Calculated properties

With MACE-MPA-0 (machine-learned potential), we obtain for IrCu (Cmmm) a formation energy of 0.19 eV per atom.
Calculations on PbSn4Se5 (I4/mmm) with r²SCAN yield a lattice constant a of 4.278 Å, a lattice constant c of 30.26 Å, a density of 6.458 g/cm³ and a mean distance to the nearest neighbour of 2.985 Å.